{"formula": "rutile tin dioxide", "case": "(001) biaxial strain, ε = +3.6%", "xc": "BLYP", "energy relative to the unstrained structure [meV/atom]": 20.89, "average in-plane stress (tensile positive) [GPa]": 6.416}